low-density amorphous structure of InGaZnO4 at 5.24 grams per cubic centimetre, hydroxyl's O at interstitial H (charge +1) / r²SCAN with a full core hole (remark: such values missed their lab check; a learned potential made the glass; some sites aren't minima in HSE06; some sites include a lasting rearrangement of the glass) / mean E_onset at the O K edge (3 sites bonded to 1 In + 1 Ga, threshold 0.25 Mb, broadening 1 eV, calibrated to expt. ZnO peak): 533.39 eV / mean E_onset at the O K edge (3 sites bonded to 1 In + 2 Zn, threshold 0.25 Mb, broadening 1 eV, calibrated to expt. ZnO peak): 533.57 eV / normalized first moment of the O K-edge absorption spectrum over 528–548 eV (1 eV broadening, calibrated to the measured ZnO peak, 16-site average): 539.29 eV / lowest O K-edge XAS centroid among 16 sites (528–548 eV window, 1 eV broadening, aligned to the experimental peak of ZnO): 538.93 eV / O K-edge NEXAFS centroid position over 528–548 eV, highest among 16 sites, after broadening by 1 eV and aligning to the peak measured for ZnO: 539.75 eV / 1σ scatter in the centre of gravity of the oxygen K-edge absorption among 16 sites: 0.25 eV